Relaxed structures from a DFT study of Nb on Si's site at the C core of the basal 90° Shockley partial in SiC (P63mc)

They can include metastable forms and reference structures, such as a clean host or a free molecule. Learned potentials proposed many of the starting structures, and made any amorphous part.

The defect in the dipole's cell (C448NbSi447, charge -1), relaxed in r2SCAN:
896
Lattice="19.5527 -20.1928 -1.5565 17.7566 20.1928 1.5522 0 0 12.3107" pbc="T T T"
C 8.895 -5.494 -0.05
C 17.574 -17.965 -0.024
Si 19.366 -17.342 -0.022
C 19.451 -15.448 -0.019
Si 15.937 -14.798 -0.017
Si 21.24 -14.821 -0.02
C 15.969 -12.909 -0.015
C 21.281 -12.917 -0.017
Si 14.205 -12.28 -0.014
Si 19.511 -12.287 -0.016
Si 24.848 -12.301 -0.019
C 14.207 -10.41 -0.012
C 19.521 -10.395 -0.013
C 24.864 -10.39 -0.014
Si 12.431 -9.8 -0.014
Si 17.743 -9.767 -0.011
Si 23.083 -9.751 -0.013
Si 28.432 -9.757 -0.014
C 12.42 -7.932 -0.018
C 17.724 -7.876 -0.008
C 23.077 -7.84 -0.009
C 28.443 -7.827 -0.009
Si 8.886 -7.345 -0.027
Si 14.177 -7.294 -0.01
Si 19.491 -7.241 -0.008
Si 24.859 -7.194 -0.008
Si 30.236 -7.204 -0.018
C 14.143 -5.423 -0.007
C 19.441 -5.352 -0.005
C 24.831 -5.283 -0.003
C 30.263 -5.287 -0.023
Si 10.661 -4.903 -0.017
Si 5.42 -4.793 -0.026
Si 15.881 -4.753 -0.003
Si 21.204 -4.705 -0.007
Si 32.084 -4.689 -0.016
Si 26.62 -4.616 0.03
C 10.687 -3.087 -0.013
C 5.5 -2.914 -0.028
C 15.787 -2.864 0.004
C 21.09 -2.81 -0.009
C 32.165 -2.784 -0.023
Si 13.997 -2.262 0.009
Si 3.791 -2.226 -0.017
Si 19.269 -2.198 -0.001
Si 24.642 -2.114 0.012
Si 30.376 -2.108 -0.034
C 13.782 -0.375 0.028
C 3.959 -0.329 -0.013
C 19.058 -0.313 0.002
C 36.005 -0.303 -0.018
C 26.565 -2.682 0.09
Si 11.941 0.185 0.078
Si 27.167 0.537 0.369
Nb 8.956 0.171 1.313
C 8.136 -2.94 1.415
Si 25.076 0.536 1.404
C 20.225 -17.977 1.52
Si 22.035 -17.359 1.521
C 22.114 -15.46 1.521
C 16.803 -15.434 1.52
Si 18.581 -14.808 1.519
Si 23.914 -14.842 1.52
C 13.324 -12.887 1.526
C 18.622 -12.912 1.522
C 23.95 -12.929 1.522
Si 16.856 -12.284 1.523
Si 22.176 -12.291 1.522
C 11.549 -10.417 1.527
C 16.861 -10.402 1.526
C 22.19 -10.389 1.526
C 27.539 -10.401 1.526
Si 9.773 -9.81 1.525
Si 15.086 -9.783 1.528
Si 20.408 -9.76 1.527
Si 25.759 -9.748 1.526
C 9.769 -7.948 1.514
C 15.068 -7.902 1.529
C 20.393 -7.861 1.53
C 25.763 -7.826 1.529
Si 11.539 -7.342 1.526
Si 16.826 -7.26 1.531
Si 22.168 -7.223 1.53
Si 27.55 -7.184 1.534
C 11.528 -5.494 1.529
C 6.282 -5.429 1.509
C 16.779 -5.376 1.536
C 22.121 -5.328 1.532
C 27.559 -5.265 1.546
Si 8.058 -4.827 1.474
Si 13.258 -4.806 1.533
Si 18.53 -4.727 1.535
Si 23.893 -4.673 1.534
Si 29.387 -4.655 1.53
C 2.899 -2.859 1.525
C 13.199 -2.93 1.544
C 18.417 -2.835 1.538
C 23.777 -2.779 1.536
C 29.455 -2.758 1.529
Si 11.428 -2.35 1.53
Si 6.419 -2.258 1.482
Si 16.611 -2.22 1.547
Si 21.939 -2.173 1.535
Si 33.12 -2.174 1.519
C 6.616 -0.416 1.473
C 1.337 -0.312 1.535
C 21.693 -0.292 1.533
C 33.358 -0.281 1.493
Si 3.148 0.307 1.535
Si 19.891 0.328 1.544
Si 35.16 0.336 1.513
Si 29.924 0.393 1.519
C 3.341 2.202 1.533
C 8.852 2.239 1.501
C 19.721 2.22 1.546
Si 10.716 2.738 1.544
Si 5.167 2.809 1.527
Si 21.463 2.866 1.542
Si 31.855 2.892 1.537
C 5.238 4.713 1.531
C 10.668 4.655 1.544
C 16.058 4.707 1.547
C 21.392 4.75 1.546
C 31.918 4.776 1.538
Si 7.044 5.324 1.523
Si 12.454 5.305 1.547
Si 17.829 5.352 1.545
Si 28.422 5.455 1.546
C 7.072 7.244 1.533
C 12.437 7.222 1.545
C 17.794 7.249 1.544
C 23.116 7.284 1.547
C 28.423 7.318 1.541
Si 10.65 7.854 1.543
Si 16.007 7.866 1.545
Si 21.339 7.89 1.545
Si 26.648 7.914 1.548
C 10.657 9.775 1.543
C 16.006 9.763 1.544
C 21.33 9.769 1.542
C 26.643 9.773 1.54
Si 14.229 10.401 1.544
Si 19.559 10.4 1.542
Si 24.868 10.388 1.54
C 14.254 12.309 1.545
C 19.577 12.291 1.54
C 24.87 12.254 1.534
Si 16.044 12.93 1.543
Si 21.354 12.908 1.537
C 16.1 14.825 1.542
C 21.397 14.789 1.535
Si 17.898 15.453 1.54
C 18.008 17.349 1.542
Si 16.259 17.995 1.541
Si 27.662 -2.092 1.605
C 11.161 -0.522 1.555
C 16.389 -0.336 1.563
Si 14.55 0.269 1.588
C 14.368 2.166 1.56
C 30.08 2.286 1.554
C 24.907 2.387 1.551
Si 16.139 2.813 1.552
Si 26.658 2.991 1.6
C 26.661 4.845 1.572
Si 23.142 5.405 1.551
C 28.154 -0.239 1.734
Si 8.889 -7.336 3.048
C 8.897 -5.478 3.031
C 5.539 -2.895 3.043
Si 8.944 -2.407 3.018
Si 24.683 -2.118 3.044
C 8.919 -0.599 3.013
C 24.409 -0.236 3.001
C 30.818 -0.25 3.009
Si 5.853 0.254 3.033
Si 32.562 0.359 3.044
Si 7.899 2.78 3.044
C 17.569 -17.964 3.055
Si 19.362 -17.339 3.055
C 19.447 -15.446 3.058
Si 15.946 -14.784 3.06
Si 21.236 -14.819 3.057
C 15.976 -12.901 3.063
C 21.279 -12.916 3.06
Si 14.207 -12.282 3.066
Si 19.509 -12.287 3.062
Si 24.849 -12.3 3.061
C 14.209 -10.412 3.067
C 19.52 -10.395 3.065
C 24.864 -10.389 3.064
Si 12.434 -9.804 3.066
Si 17.742 -9.768 3.066
Si 23.083 -9.75 3.065
Si 28.433 -9.755 3.067
C 12.424 -7.941 3.065
C 17.723 -7.877 3.07
C 23.077 -7.84 3.068
C 28.443 -7.826 3.074
Si 14.178 -7.293 3.069
Si 19.49 -7.241 3.07
Si 24.859 -7.195 3.068
Si 30.237 -7.204 3.075
C 14.143 -5.421 3.074
C 19.438 -5.353 3.073
C 24.834 -5.286 3.069
C 30.265 -5.287 3.081
Si 10.659 -4.875 3.063
Si 5.436 -4.781 3.05
Si 15.879 -4.751 3.076
Si 21.201 -4.706 3.071
Si 32.091 -4.697 3.069
Si 26.623 -4.618 3.075
C 10.666 -3.025 3.083
C 15.778 -2.86 3.085
C 21.083 -2.815 3.072
C 32.184 -2.802 3.071
C 26.573 -2.686 3.077
Si 13.981 -2.258 3.092
Si 3.817 -2.225 3.056
Si 19.264 -2.199 3.077
Si 30.414 -2.112 3.065
C 13.684 -0.379 3.145
C 4.011 -0.33 3.068
C 19.045 -0.316 3.076
C 35.998 -0.301 3.063
Si 0.503 0.323 3.076
Si 17.24 0.307 3.089
Si 22.552 0.361 3.05
C 11.627 2.091 3.101
C 6.06 2.163 3.057
C 17.063 2.201 3.087
C 22.351 2.248 3.082
C 32.706 2.253 3.069
C 27.523 2.376 3.146
Si 13.427 2.757 3.098
Si 18.817 2.841 3.082
Si 24.066 2.93 3.101
Si 34.482 2.87 3.067
Si 29.273 2.997 3.089
C 7.933 4.688 3.065
C 13.362 4.668 3.088
C 18.735 4.73 3.083
C 24.026 4.801 3.1
C 29.296 4.848 3.08
Si 9.748 5.286 3.081
Si 15.144 5.325 3.086
Si 20.494 5.374 3.083
Si 25.779 5.445 3.106
Si 31.067 5.433 3.077
C 9.754 7.216 3.082
C 15.116 7.233 3.084
C 20.46 7.264 3.082
C 25.767 7.31 3.091
Si 7.974 7.871 3.077
Si 13.328 7.857 3.084
Si 18.68 7.879 3.082
Si 23.992 7.906 3.085
Si 29.308 7.914 3.081
C 13.331 9.766 3.084
C 18.673 9.767 3.081
C 23.984 9.772 3.079
Si 11.553 10.42 3.083
Si 16.899 10.4 3.081
Si 22.215 10.4 3.079
C 11.57 12.345 3.084
C 16.923 12.299 3.081
C 22.227 12.283 3.075
Si 18.706 12.924 3.079
Si 24.004 12.889 3.071
Si 13.369 12.951 3.082
C 18.762 14.813 3.078
C 13.415 14.852 3.081
Si 20.551 15.441 3.075
Si 15.227 15.468 3.08
C 15.33 17.366 3.079
Si 18.92 17.985 3.081
Si 11.741 0.164 3.168
Si 27.873 0.563 3.44
C 8.091 -3.024 4.549
Si 8.415 0.242 4.493
Si 29.967 0.538 4.467
C 20.224 -17.975 4.591
Si 22.031 -17.355 4.592
C 22.111 -15.458 4.594
C 16.8 -15.436 4.598
Si 18.579 -14.809 4.598
Si 23.911 -14.841 4.593
C 13.321 -12.895 4.605
C 18.62 -12.913 4.601
C 23.948 -12.928 4.597
Si 16.855 -12.283 4.603
Si 22.174 -12.29 4.599
C 11.55 -10.418 4.605
C 16.861 -10.401 4.606
C 22.19 -10.389 4.603
C 27.539 -10.4 4.604
Si 9.774 -9.812 4.6
Si 15.085 -9.781 4.606
Si 20.408 -9.759 4.604
Si 25.76 -9.747 4.604
C 9.77 -7.951 4.588
C 15.067 -7.9 4.609
C 20.395 -7.859 4.607
C 25.762 -7.824 4.608
Si 11.539 -7.341 4.601
Si 16.826 -7.259 4.609
Si 22.17 -7.22 4.607
Si 27.546 -7.175 4.613
C 6.269 -5.452 4.589
C 11.527 -5.488 4.604
C 16.778 -5.376 4.614
C 22.128 -5.323 4.609
C 27.536 -5.241 4.624
Si 8.04 -4.873 4.577
Si 13.261 -4.81 4.615
Si 18.529 -4.727 4.613
Si 23.905 -4.666 4.607
Si 29.341 -4.603 4.606
C 2.907 -2.854 4.597
C 13.205 -2.93 4.634
C 18.416 -2.835 4.617
C 23.811 -2.764 4.599
C 29.338 -2.63 4.601
Si 6.419 -2.278 4.588
Si 16.614 -2.22 4.622
Si 21.951 -2.171 4.604
Si 33.13 -2.175 4.601
C 6.627 -0.379 4.634
C 1.369 -0.312 4.616
C 16.403 -0.335 4.628
C 21.693 -0.292 4.581
C 33.358 -0.283 4.598
Si 3.201 0.303 4.625
Si 14.581 0.276 4.641
Si 19.889 0.328 4.604
Si 35.157 0.337 4.604
Si 25.116 0.388 4.6
C 8.784 2.117 4.567
C 3.361 2.197 4.618
C 14.386 2.172 4.631
C 19.716 2.22 4.619
C 24.954 2.285 4.632
C 30.137 2.389 4.617
Si 10.672 2.681 4.624
Si 5.194 2.789 4.616
Si 16.149 2.818 4.625
Si 21.457 2.866 4.618
Si 31.888 2.934 4.611
C 10.649 4.623 4.624
C 5.247 4.701 4.616
C 16.064 4.71 4.624
C 21.389 4.752 4.621
C 26.659 4.832 4.648
C 31.937 4.806 4.613
Si 7.05 5.322 4.612
Si 12.445 5.291 4.624
Si 17.833 5.354 4.622
Si 23.136 5.418 4.627
Si 28.422 5.445 4.629
C 7.072 7.244 4.617
C 12.432 7.215 4.623
C 17.796 7.251 4.621
C 23.112 7.292 4.623
C 28.423 7.312 4.622
Si 10.65 7.857 4.62
Si 16.009 7.868 4.621
Si 21.337 7.894 4.621
Si 26.649 7.913 4.626
C 10.657 9.777 4.621
C 16.007 9.765 4.62
C 21.329 9.772 4.617
C 26.643 9.772 4.617
Si 14.23 10.404 4.621
Si 19.56 10.402 4.618
Si 24.87 10.39 4.616
C 14.254 12.312 4.62
C 19.58 12.294 4.617
C 24.872 12.26 4.609
Si 16.045 12.932 4.619
Si 21.358 12.913 4.614
C 16.101 14.826 4.618
C 21.409 14.797 4.611
Si 17.899 15.455 4.617
C 18.008 17.352 4.618
Si 16.258 17.996 4.619
Si 11.435 -2.39 4.656
Si 27.38 -2.063 4.672
Si 26.665 2.972 4.674
C 26.892 -0.232 4.797
C 11.024 -0.561 4.889
C 9.504 -0.553 5.696
Si 8.989 -2.389 6.034
C 17.571 -17.965 6.128
Si 19.362 -17.34 6.129
C 19.448 -15.446 6.134
Si 15.936 -14.798 6.138
Si 21.235 -14.818 6.133
C 15.969 -12.909 6.14
C 21.279 -12.915 6.137
Si 14.205 -12.281 6.142
Si 19.509 -12.286 6.139
Si 24.848 -12.3 6.136
C 14.207 -10.41 6.144
C 19.52 -10.395 6.142
C 24.864 -10.389 6.141
Si 12.432 -9.801 6.145
Si 17.743 -9.767 6.144
Si 23.083 -9.75 6.142
Si 28.434 -9.755 6.142
C 12.42 -7.932 6.146
C 17.724 -7.876 6.147
C 23.077 -7.84 6.146
C 28.444 -7.826 6.147
Si 8.89 -7.36 6.127
Si 14.177 -7.291 6.149
Si 19.492 -7.24 6.147
Si 24.859 -7.194 6.147
Si 30.237 -7.204 6.138
C 8.901 -5.517 6.11
C 19.441 -5.351 6.15
C 30.263 -5.287 6.132
Si 5.422 -4.801 6.125
Si 21.204 -4.705 6.148
Si 32.084 -4.689 6.139
C 5.508 -2.915 6.115
C 21.09 -2.81 6.145
C 32.164 -2.784 6.131
Si 3.805 -2.231 6.143
Si 30.376 -2.108 6.121
C 24.232 -0.26 6.104
C 36.011 -0.303 6.133
C 30.639 -0.217 6.073
Si 0.502 0.324 6.143
Si 22.487 0.352 6.13
Si 32.493 0.37 6.115
C 32.693 2.255 6.147
Si 7.947 2.744 6.135
Si 34.476 2.867 6.147
C 7.949 4.665 6.149
Si 23.997 12.876 6.148
Si 20.554 15.442 6.15
C 14.142 -5.416 6.157
C 24.831 -5.282 6.152
Si 10.656 -4.901 6.151
Si 15.882 -4.753 6.156
Si 26.62 -4.616 6.185
C 10.668 -3.074 6.176
C 15.787 -2.863 6.166
C 26.565 -2.682 6.245
Si 14.001 -2.26 6.173
Si 19.269 -2.198 6.152
Si 24.642 -2.114 6.167
C 13.794 -0.372 6.196
C 4.057 -0.338 6.192
C 19.057 -0.313 6.154
Si 5.932 0.249 6.23
Si 17.239 0.308 6.168
C 11.684 2.116 6.163
C 6.091 2.152 6.174
C 17.062 2.202 6.167
C 22.341 2.247 6.153
C 27.511 2.353 6.225
Si 13.458 2.787 6.165
Si 18.818 2.84 6.161
Si 24.061 2.935 6.154
Si 29.265 2.945 6.172
C 13.377 4.685 6.164
C 18.736 4.729 6.161
C 24.024 4.803 6.158
C 29.29 4.817 6.166
Si 9.755 5.287 6.159
Si 15.153 5.335 6.161
Si 20.495 5.374 6.161
Si 25.778 5.442 6.18
Si 31.06 5.421 6.155
C 9.755 7.217 6.159
C 15.121 7.239 6.16
C 20.461 7.264 6.16
C 25.767 7.308 6.167
Si 7.974 7.873 6.155
Si 13.331 7.858 6.159
Si 18.68 7.88 6.159
Si 23.992 7.905 6.162
Si 29.309 7.915 6.159
C 13.333 9.766 6.159
C 18.673 9.768 6.157
C 23.984 9.772 6.155
Si 11.556 10.416 6.16
Si 16.899 10.4 6.158
Si 22.213 10.396 6.156
C 11.576 12.334 6.162
C 16.923 12.3 6.157
C 22.222 12.276 6.153
Si 13.372 12.949 6.161
Si 18.707 12.924 6.155
C 13.421 14.848 6.162
C 18.763 14.814 6.154
Si 15.23 15.467 6.158
C 15.337 17.364 6.158
Si 18.927 17.985 6.155
Si 11.996 0.216 6.252
Si 27.167 0.537 6.525
Si 9.443 0.203 7.441
Si 8.038 -4.881 7.627
C 8.078 -3.037 7.553
C 33.356 -0.282 7.644
Si 25.076 0.536 7.559
C 8.968 2.105 7.611
C 20.217 -17.976 7.668
Si 22.024 -17.353 7.668
C 22.108 -15.456 7.671
C 16.803 -15.435 7.675
Si 18.581 -14.808 7.674
Si 23.908 -14.838 7.667
C 13.324 -12.889 7.681
C 18.621 -12.912 7.677
C 23.947 -12.927 7.673
Si 16.855 -12.284 7.679
Si 22.174 -12.289 7.676
C 11.55 -10.42 7.684
C 16.861 -10.402 7.681
C 22.189 -10.389 7.68
C 27.539 -10.4 7.68
Si 9.774 -9.813 7.682
Si 15.086 -9.783 7.683
Si 20.408 -9.76 7.682
Si 25.76 -9.748 7.68
C 9.771 -7.953 7.673
C 15.07 -7.902 7.685
C 20.393 -7.86 7.685
C 25.763 -7.826 7.685
Si 11.536 -7.335 7.688
Si 16.828 -7.26 7.687
Si 22.168 -7.223 7.685
Si 27.55 -7.184 7.69
C 6.261 -5.456 7.666
C 11.52 -5.478 7.697
C 16.782 -5.377 7.691
C 22.122 -5.328 7.687
C 27.558 -5.265 7.701
Si 13.251 -4.795 7.695
Si 18.532 -4.727 7.69
Si 23.894 -4.673 7.689
Si 29.387 -4.655 7.685
C 2.893 -2.866 7.674
C 13.183 -2.906 7.712
C 18.423 -2.835 7.693
C 23.778 -2.779 7.691
C 29.455 -2.758 7.684
Si 6.382 -2.355 7.669
Si 11.411 -2.319 7.708
Si 16.621 -2.219 7.702
Si 21.94 -2.173 7.689
Si 33.119 -2.174 7.673
C 1.339 -0.314 7.682
C 16.403 -0.334 7.718
C 21.693 -0.291 7.687
Si 3.148 0.307 7.689
Si 14.582 0.28 7.747
Si 19.892 0.328 7.698
Si 35.156 0.336 7.662
Si 29.924 0.393 7.674
C 3.342 2.202 7.686
C 14.38 2.175 7.717
C 19.72 2.221 7.7
C 30.079 2.286 7.709
C 24.907 2.387 7.706
Si 5.172 2.804 7.686
Si 10.752 2.756 7.696
Si 16.148 2.819 7.708
Si 21.463 2.866 7.696
Si 31.854 2.891 7.692
C 5.239 4.709 7.686
C 10.685 4.664 7.7
C 16.063 4.712 7.703
C 21.392 4.751 7.701
C 26.661 4.845 7.728
C 31.918 4.776 7.693
Si 7.048 5.319 7.678
Si 12.465 5.314 7.703
Si 17.833 5.355 7.7
Si 23.142 5.405 7.706
Si 28.422 5.455 7.701
C 7.072 7.242 7.69
C 12.441 7.228 7.7
C 17.796 7.251 7.699
C 23.116 7.283 7.701
C 28.423 7.317 7.697
Si 10.652 7.856 7.699
Si 16.01 7.869 7.7
Si 21.339 7.89 7.698
Si 26.649 7.914 7.703
C 10.657 9.776 7.7
C 16.007 9.765 7.698
C 21.329 9.767 7.695
C 26.644 9.773 7.695
Si 14.23 10.402 7.699
Si 19.559 10.399 7.696
Si 24.868 10.385 7.694
C 14.254 12.309 7.699
C 19.576 12.29 7.694
C 24.869 12.251 7.688
Si 16.044 12.93 7.697
Si 21.353 12.906 7.691
C 16.101 14.825 7.696
C 21.399 14.788 7.688
Si 17.9 15.453 7.693
C 18.01 17.349 7.692
Si 16.261 17.995 7.693
Si 27.662 -2.092 7.76
C 11.196 -0.427 7.794
Si 26.658 2.99 7.756
C 6.745 -0.516 7.863
C 28.154 -0.24 7.89
C 8.253 -0.527 8.625
Si 8.809 -2.35 9.099
C 17.569 -17.965 9.21
Si 19.361 -17.341 9.21
C 19.447 -15.447 9.213
Si 15.947 -14.785 9.216
Si 21.236 -14.818 9.212
C 15.976 -12.901 9.219
C 21.279 -12.916 9.215
Si 14.208 -12.283 9.221
Si 19.509 -12.287 9.217
Si 24.849 -12.302 9.212
C 14.208 -10.413 9.222
C 19.52 -10.395 9.221
C 24.865 -10.39 9.218
Si 12.434 -9.804 9.221
Si 17.742 -9.769 9.222
Si 23.083 -9.751 9.22
Si 28.433 -9.756 9.222
C 12.425 -7.94 9.219
C 17.724 -7.878 9.225
C 23.077 -7.841 9.223
C 28.443 -7.826 9.23
Si 8.887 -7.345 9.206
Si 14.179 -7.293 9.222
Si 19.491 -7.242 9.225
Si 24.859 -7.196 9.224
Si 30.237 -7.204 9.23
C 8.884 -5.492 9.186
C 14.146 -5.419 9.224
C 19.44 -5.353 9.228
C 24.834 -5.286 9.225
C 30.265 -5.287 9.237
Si 5.414 -4.814 9.213
Si 10.623 -4.84 9.215
Si 15.883 -4.752 9.23
Si 21.202 -4.707 9.227
Si 32.091 -4.697 9.225
Si 26.623 -4.618 9.23
C 10.578 -2.952 9.226
C 5.494 -2.937 9.211
C 15.788 -2.86 9.238
C 21.085 -2.815 9.228
C 32.184 -2.802 9.226
C 26.573 -2.686 9.232
Si 3.786 -2.242 9.215
Si 19.268 -2.199 9.233
Si 24.683 -2.118 9.2
Si 30.414 -2.112 9.22
C 3.958 -0.343 9.228
C 19.05 -0.316 9.231
C 35.987 -0.302 9.211
C 24.409 -0.236 9.156
C 30.818 -0.25 9.164
Si 0.485 0.324 9.219
Si 17.249 0.309 9.248
Si 22.551 0.361 9.206
Si 32.562 0.359 9.199
C 6.054 2.141 9.206
C 17.066 2.203 9.245
C 22.35 2.248 9.238
C 32.706 2.253 9.224
Si 7.932 2.721 9.151
Si 18.819 2.843 9.239
Si 34.481 2.869 9.221
Si 29.273 2.996 9.245
C 7.944 4.651 9.195
C 13.372 4.68 9.245
C 18.736 4.731 9.239
C 29.297 4.847 9.235
Si 9.751 5.279 9.232
Si 15.151 5.332 9.243
Si 20.495 5.375 9.239
Si 31.067 5.432 9.233
C 9.753 7.212 9.236
C 15.119 7.238 9.239
C 20.461 7.263 9.237
C 25.767 7.309 9.246
Si 7.974 7.871 9.23
Si 13.33 7.858 9.241
Si 18.68 7.879 9.237
Si 23.992 7.905 9.24
Si 29.309 7.912 9.237
C 13.331 9.767 9.24
C 18.672 9.766 9.235
C 23.983 9.77 9.234
Si 11.553 10.42 9.239
Si 16.899 10.399 9.237
Si 22.212 10.393 9.234
C 11.57 12.345 9.24
C 16.921 12.298 9.236
C 22.219 12.272 9.231
Si 18.704 12.921 9.234
Si 23.994 12.871 9.226
Si 13.369 12.951 9.237
C 18.758 14.81 9.232
C 13.415 14.852 9.235
Si 20.546 15.433 9.228
Si 15.226 15.467 9.234
C 15.329 17.365 9.231
Si 18.916 17.982 9.231
Si 13.999 -2.255 9.25
C 13.735 -0.372 9.303
Si 5.76 0.242 9.253
C 11.662 2.113 9.266
C 27.523 2.375 9.302
Si 13.447 2.777 9.26
Si 24.066 2.93 9.256
C 24.026 4.801 9.256
Si 25.779 5.444 9.261
Si 11.864 0.201 9.369
Si 27.873 0.563 9.596
Si 8.327 0.186 10.439
Si 29.968 0.538 10.623
C 20.222 -17.977 10.747
Si 22.029 -17.355 10.747
C 22.112 -15.458 10.749
Si 23.911 -14.839 10.745
C 9.769 -7.948 10.747
Si 11.535 -7.333 10.748
C 6.255 -5.467 10.748
C 11.521 -5.476 10.74
Si 8.018 -4.875 10.718
C 8.041 -3.031 10.666
C 21.693 -0.292 10.737
C 8.772 2.079 10.695
Si 7.048 5.312 10.745
C 16.801 -15.437 10.754
Si 18.581 -14.81 10.754
C 13.321 -12.895 10.76
C 18.622 -12.914 10.756
C 23.949 -12.928 10.751
Si 16.856 -12.284 10.759
Si 22.175 -12.29 10.754
C 11.549 -10.418 10.759
C 16.861 -10.402 10.761
C 22.19 -10.389 10.758
C 27.538 -10.403 10.757
Si 9.773 -9.81 10.757
Si 15.086 -9.781 10.76
Si 20.409 -9.759 10.76
Si 25.759 -9.748 10.758
C 15.069 -7.901 10.761
C 20.395 -7.859 10.763
C 25.762 -7.825 10.763
Si 16.828 -7.26 10.764
Si 22.171 -7.22 10.763
Si 27.545 -7.175 10.768
C 16.78 -5.377 10.768
C 22.128 -5.323 10.765
C 27.536 -5.241 10.78
Si 13.261 -4.811 10.763
Si 18.531 -4.727 10.768
Si 23.905 -4.666 10.762
Si 29.341 -4.604 10.762
C 2.889 -2.864 10.755
C 13.208 -2.939 10.77
C 18.421 -2.836 10.771
C 23.812 -2.764 10.755
C 29.338 -2.63 10.756
Si 11.444 -2.381 10.78
Si 6.372 -2.296 10.75
Si 16.62 -2.22 10.778
Si 21.951 -2.171 10.76
Si 33.13 -2.175 10.756
Si 27.38 -2.063 10.827
C 6.559 -0.401 10.789
C 1.323 -0.313 10.759
C 16.416 -0.334 10.786
C 33.357 -0.283 10.754
Si 3.128 0.307 10.767
Si 14.601 0.279 10.811
Si 19.89 0.328 10.761
Si 35.156 0.336 10.759
Si 25.116 0.388 10.755
C 3.34 2.201 10.758
C 14.389 2.175 10.794
C 19.716 2.22 10.776
C 24.954 2.285 10.788
C 30.138 2.388 10.773
Si 10.667 2.67 10.777
Si 5.172 2.803 10.753
Si 16.151 2.82 10.786
Si 21.457 2.866 10.775
Si 31.889 2.933 10.767
Si 26.665 2.972 10.829
C 10.643 4.616 10.777
C 5.239 4.708 10.757
C 16.066 4.712 10.781
C 21.389 4.752 10.777
C 26.659 4.831 10.803
C 31.938 4.805 10.769
Si 12.442 5.289 10.78
Si 17.833 5.355 10.779
Si 23.136 5.417 10.783
Si 28.422 5.444 10.784
C 7.073 7.237 10.762
C 12.43 7.213 10.777
C 17.796 7.251 10.777
C 23.112 7.291 10.779
C 28.423 7.31 10.778
Si 10.648 7.854 10.775
Si 16.01 7.868 10.778
Si 21.337 7.892 10.777
Si 26.649 7.913 10.782
C 10.657 9.775 10.776
C 16.007 9.764 10.776
C 21.327 9.768 10.773
C 26.643 9.771 10.774
Si 14.229 10.403 10.777
Si 19.557 10.398 10.774
Si 24.869 10.385 10.772
C 14.253 12.311 10.776
C 19.573 12.288 10.773
C 24.869 12.253 10.766
Si 16.043 12.931 10.775
Si 21.349 12.901 10.77
C 16.098 14.825 10.773
C 21.391 14.781 10.767
Si 17.896 15.452 10.771
C 18.003 17.35 10.769
Si 16.253 17.995 10.771
C 11.069 -0.559 10.945
C 26.892 -0.232 10.953
C 9.535 -0.657 11.491
Si 9.021 -2.387 12.094
C 30.64 -0.217 12.23
C 24.232 -0.26 12.259
Si 0.493 0.323 12.303
Si 5.793 0.263 12.318
Si 17.239 0.307 12.33
Si 22.487 0.351 12.287
Si 32.495 0.369 12.272
C 11.653 2.101 12.324
C 6.038 2.168 12.295
C 17.062 2.201 12.326
C 22.342 2.247 12.309
C 32.695 2.254 12.304
Si 7.886 2.752 12.252
Si 13.438 2.774 12.324
Si 18.817 2.839 12.319
Si 24.061 2.934 12.31
Si 29.265 2.944 12.327
Si 34.478 2.866 12.304
C 7.933 4.671 12.284
C 13.368 4.677 12.319
C 18.735 4.728 12.318
C 24.024 4.803 12.314
C 29.29 4.816 12.321
Si 9.745 5.281 12.309
Si 15.148 5.33 12.317
Si 20.495 5.373 12.317
Si 25.778 5.442 12.335
Si 31.06 5.421 12.311
C 9.752 7.213 12.313
C 15.118 7.235 12.316
C 20.46 7.263 12.316
C 25.767 7.308 12.323
Si 7.973 7.869 12.306
Si 13.329 7.855 12.315
Si 18.68 7.878 12.316
Si 23.992 7.905 12.318
Si 29.308 7.915 12.314
C 13.332 9.764 12.315
C 18.672 9.766 12.315
C 23.983 9.771 12.313
Si 11.555 10.415 12.315
Si 16.898 10.399 12.315
Si 22.211 10.393 12.312
C 11.576 12.333 12.317
C 16.921 12.298 12.314
C 22.218 12.27 12.309
Si 13.372 12.948 12.317
Si 18.703 12.921 12.312
Si 23.992 12.867 12.306
C 13.42 14.848 12.318
C 18.757 14.81 12.31
Si 20.545 15.435 12.308
Si 15.229 15.466 12.314
C 15.336 17.364 12.314
Si 18.911 17.983 12.31
C 27.511 2.353 12.381
